At the r2SCAN level, the 193Ir Mössbauer spectrum of Ba6IrPtAu2 (R3) shows a quadrupole splitting ΔE<sub>Q</sub> of Ir of -0.19 mm/s, an iridium electric field gradient (V<sub>zz</sub>) of -1.22 ×10²¹ V/m² and an Ir-site field-gradient asymmetry parameter of 0.00.

According to r2SCAN, the 197Au Mössbauer spectrum of HfPtAu2 (Pmmn) has a quadrupole splitting ΔE<sub>Q</sub> of Au of -0.58 mm/s, a gold electric field gradient (V<sub>zz</sub>) of -5.37 ×10²¹ V/m² and an Au-site field-gradient asymmetry parameter of 0.27.

At the r2SCAN level, iridium-193 Mössbauer spectra of HfFeIr (Imma) shows a quadrupole splitting ΔE<sub>Q</sub> of Ir of -3.18 mm/s, an iridium electric field gradient (V<sub>zz</sub>) of -20.6 ×10²¹ V/m² and an Ir-site field-gradient asymmetry parameter of 0.03.

At the r2SCAN level, iridium-193 Mössbauer spectra of Y<sub>2</sub>IrSn<sub>6</sub> (Cmmm) shows a quadrupole splitting ΔE<sub>Q</sub> of Ir of -0.62 mm/s, an iridium electric field gradient (V<sub>zz</sub>) of -3.97 ×10²¹ V/m² and an Ir-site field-gradient asymmetry parameter of 0.28.

According to r2SCAN, gold-197 Mössbauer spectra of Au<sub>2</sub>NbVS<sub>4</sub> (P-6m2) has a quadrupole splitting ΔE<sub>Q</sub> of Au of -4.29 mm/s, a gold electric field gradient (V<sub>zz</sub>) of -40.4 ×10²¹ V/m² and an Au-site field-gradient asymmetry parameter of 0.01.

According to r2SCAN, the 197Au Mössbauer spectrum of TaCuAu (P-6m2) has a quadrupole splitting ΔE<sub>Q</sub> of Au of 1.48 mm/s, a gold electric field gradient (V<sub>zz</sub>) of 13.9 ×10²¹ V/m² and an Au-site field-gradient asymmetry parameter of 0.00.

At the r2SCAN+rVV10 level, the 197Au Mössbauer spectrum of BaAgAuTe2 (Cmme) shows a quadrupole splitting ΔE<sub>Q</sub> of Au of -3.95 mm/s, a gold electric field gradient (V<sub>zz</sub>) of -35.8 ×10²¹ V/m² and an Au-site field-gradient asymmetry parameter of 0.51.

According to r2SCAN, gold-197 Mössbauer spectra of LaAu<sub>2</sub>GaAl (I-4m2) has a quadrupole splitting ΔE<sub>Q</sub> of Au of 0.16 mm/s, a gold electric field gradient (V<sub>zz</sub>) of 1.31 ×10²¹ V/m² and an Au-site field-gradient asymmetry parameter of 0.99.